Calculated properties

When LaYCo (Immm) (at 4 GPa) is calculated with PBEsol, the minimum optical phonon frequency ω_min at the Γ point (imaginary modes negative) is 62.06 cm^-1. When elemental sodium (Im-3m) (-1.5% biaxial strain in the (111) plane) is calculated with MACE-MPA-0 (machine-learned potential), the strain energy is 0.885 meV/atom and the average in-plane stress (tensile positive) is -0.261 GPa. When Sc6Al2CN (Fm-3m) (-2.4% uniaxial strain along [111]) is calculated with rev-vdW-DF2, the calculated bandgap is 0.00 eV. We ran N12 on Tl2InH3F6 (C2/m) and found that its orientationally averaged effective hole mass (harmonic average) is 2.945 mₑ. We ran PET-MAD-S 1.6 (machine-learned potential) on Ta2Nb7 (C2/m) (-2% biaxial strain in the (100) plane) and found that its minimum optical phonon frequency ω_min at the Γ point (imaginary modes negative) is 73.18 cm^-1. We ran PBEsol+SOC on Sr2Fe2MnCoSi4 (C222) and found that its magnetic moment is 0.18 μB per atom. When Zr3RuZn2 (P4/mmm) is calculated with HSEsol, the minimum optical phonon frequency ω_min at the Γ point (imaginary modes negative) is 86.80 cm^-1. We ran r2SCAN+SOC on CuPb2As3 (Cc) (+1.5% biaxial strain in the (010) plane) and found that its calculated bandgap is 0.00 eV. We ran rigid-ion Morse (force field) on Sr6ZrO8 (Fm-3m) (at 6 GPa) and found that its atomic volume is 16.5 Å³/atom. When ZrZnSb2 (Amm2) is calculated with SCAN, the density of states within about 0.2 eV of the Fermi energy is 0.550 states/eV per atom. We ran r2SCAN on Nb2Pt3Zn (P4/mmm) and found that its lattice parameter along the a axis is 2.830 Å, its c-axis lattice parameter is 11.61 Å, its ρ is 14.94 g/cm3, its mean nearest-neighbour (NN) spacing is 2.751 Å and its mean Nb–neighbor distance (12 nearest neighbors) is 2.834 Å. Experiment gives SnO2 (P42/mnm) a formation enthalpy of -137.8 kcal/mol (crystalline). When fluorite-type tin(IV) oxide is calculated with LDA (remark: doubtful: it includes the strain energy of another functional's geometry), the formation enthalpy is -1.81 eV/atom. We ran LDA on Rb2AuH (R-3m) and found that its calculated E_g (direct) is 2.031 eV. When RbLaIn2Cl6 (R3) (-0.8% biaxial strain in the (10-10) plane) is calculated with r2SCAN+rVV10+SOC, the atomic volume is 32.5 Å³/atom. When Cs2KIrBr6 (Fm-3m) is calculated with MS-PBEl, the orientationally averaged effective hole mass (harmonic average) is 3.367 mₑ. We ran r2SCAN on Sc2TiN3 (P-3m1) and found that its 300 K lattice-scattering resistivity in the basal plane is 19.76 uOhm cm, its phonon-limited electrical resistivity ρ_c at 300 K is 42.63 uOhm cm, its EPC constant λ is 0.387 and its electron mean free path λ (300 K) is 6.848 nm.